titanium orthosilicate (TiSiO₄) (space group P6̄m2), uniaxial ε_[112̄0] = +1%, ε⊥ = 0; PET-OMat-S (machine-learned potential); energy relative to the unstrained cell: 0.985 meV/atom; uniaxial stress, positive in tension: 1.501 GPa
tungsten titanium silicide WTiSi₂ (space group Pmm2), biaxially strained by +2% in the (001) plane; PET-MAD-S 1.6 (machine-learned potential); energy relative to the unstrained cell: 7.795 meV/atom; mean in-plane stress, positive in tension: 4.181 GPa
Ag7Cd (space group Cmmm), -1% biaxial strain in the (010) plane; DFT (PBEsol) (remark: doubtful); energy relative to the unstrained cell: 1.311 meV/atom
K2Te (space group Fm-3m), +1% biaxial strain in the (110) plane, other dimensions held; DFT-LDA; energy relative to the unstrained cell: 1.018 meV/atom; mean in-plane stress, positive in tension: 0.382 GPa
RbLaS2 (space group R-3m), -1.2% biaxial strain in the (10-10) plane; r2SCAN meta-GGA; energy relative to the unstrained cell: 2.164 meV/atom; mean in-plane stress, positive in tension: -0.950 GPa
Ge2SSe (space group Pmc21), +3% biaxial strain in the (001) plane, other dimensions held; rev-vdW-DF2; energy relative to the unstrained cell: 10.95 meV/atom; mean in-plane stress, positive in tension: 2.538 GPa
cadmium zinc oxide CdZnO₂ (space group P3m1), biaxially strained by -0.75% in the (0001) plane; DFT (PBEsol); energy relative to the unstrained cell: 0.776 meV/atom; mean in-plane stress, positive in tension: -1.052 GPa
MoSeTe (space group P6̄m2), biaxially strained by +2% in the (0001) plane; rev-vdW-DF2 (remark: doubtful); energy relative to the unstrained cell: 9.500 meV/atom
B1 lithium chloride, under uniaxial strain of -1.6% in the [001] direction; DFT (PBEsol); energy relative to the unstrained cell: 0.841 meV/atom; uniaxial stress, positive in tension: -0.946 GPa
h-boron nitride, under uniaxial strain of -3% in the [11̄00] direction; rev-vdW-DF2; energy relative to the unstrained cell: 21.97 meV/atom; uniaxial stress, positive in tension: -26.32 GPa
zincblende zinc telluride, biaxially strained by -1% in the (001) plane; PBE+D3; energy relative to the unstrained cell: 1.151 meV/atom; mean in-plane stress, positive in tension: -0.653 GPa
tantalum niobium nitride Ta₂NbN₃ (space group Pmc2₁), biaxially strained by +0.5% in the (100) plane; PET-OMat-S (machine-learned potential); energy relative to the unstrained cell: 1.096 meV/atom; mean in-plane stress, positive in tension: 3.040 GPa
lead zirconate titanate 50/50 (Pb₂ZrTiO₆) (space group I4/m), biaxially strained by -1.6% in the (001) plane; PET-OMat-S (machine-learned potential); energy relative to the unstrained cell: 5.725 meV/atom; mean in-plane stress, positive in tension: -4.326 GPa
InGaPAs (space group P3m1), -0.8% biaxial strain in the (0001) plane; MACE-MPA-0 (machine-learned potential); energy relative to the unstrained cell: 1.262 meV/atom; mean in-plane stress, positive in tension: -1.006 GPa
cobalt nickel silicide CoNiSi₄ (space group R3̄m), biaxially strained by -1% in the (0001) plane; PET-OMat-S (machine-learned potential); energy relative to the unstrained cell: 1.907 meV/atom; mean in-plane stress, positive in tension: -2.371 GPa
tricalcium tungstate (Ca₃WO₆) (space group R3̄), biaxially strained by +1% in the (0001) plane; DFT (PBEsol); energy relative to the unstrained cell: 1.333 meV/atom; mean in-plane stress, positive in tension: 1.804 GPa
yttrium scandium nitride YSc₂N₃ (space group I4/mmm), +2.4% biaxial (001) strain at constant perpendicular cell length; r2SCAN meta-GGA; energy relative to the unstrained cell: 18.44 meV/atom; mean in-plane stress, positive in tension: 9.583 GPa
MgSbF₅ (space group P2₁/c), biaxially strained by +0.8% in the (010) plane; PET-MAD-S 1.6 (machine-learned potential); energy relative to the unstrained cell: 0.408 meV/atom; mean in-plane stress, positive in tension: 0.584 GPa
CaF2-type nickel disilicide, under uniaxial strain of -2.4% in the [001] direction; GFN1-xTB (tight binding); energy relative to the unstrained cell: -0.017 meV/atom; uniaxial stress, positive in tension: -0.134 GPa
Li2CoMn3O8 (space group R3m), +1% biaxial strain in the (0001) plane, other dimensions held; SevenNet-0 (machine-learned potential); energy relative to the unstrained cell: 1.630 meV/atom; mean in-plane stress, positive in tension: 2.497 GPa
In₂Ga₂Se₃Te (space group Cm), biaxially strained by +3% in the (100) plane; PBE+D3(BJ); energy relative to the unstrained cell: 12.22 meV/atom; mean in-plane stress, positive in tension: 2.205 GPa
wurtzite zinc(II) selenide (space group P6₃mc), biaxially strained by +1% in the (0001) plane; vdW-DF-cx; energy relative to the unstrained cell: 1.783 meV/atom; mean in-plane stress, positive in tension: 1.083 GPa
In₃GaAsSb₃ (space group Cm), under uniaxial strain of +0.75% in the [100] direction; PET-OMat-S (machine-learned potential); energy relative to the unstrained cell: 0.367 meV/atom; uniaxial stress, positive in tension: 0.489 GPa
scandium lead tantalum oxide ScPb₂TaO₆ (space group Amm2), biaxially strained by +4.5% in the (100) plane; SevenNet-0+D3(BJ) (machine-learned potential); energy relative to the unstrained cell: 24.70 meV/atom; mean in-plane stress, positive in tension: 5.248 GPa